DFT results

## H interstitial near the interface of noncrystalline SiO2 on noncrystalline InGaZnO4 (model 2), z = 1.5 Å into a-SiO2 (z = 0 at interface 1), nearest bonded atoms 1 O at q = +1 and 1 O at q = -1
HSE06 results
remark: one site in one model; one charge is only metastable; includes a wider rearrangement of the stack; the H stays a proton, with its electrons on the stack's own atoms; its depth differs with its charge; this method missed its lab check
ε(+1/-1) − E_VBM, a-InGaZnO4: 3.39 eV
(+1/-1) charge transition level below the CBM of amorphous InGaZnO4: -0.77 eV
ε(+1/-1) − E_VBM, a-SiO2: 4.78 eV
(+1/-1) charge transition level below the CBM of amorphous SiO2: 2.69 eV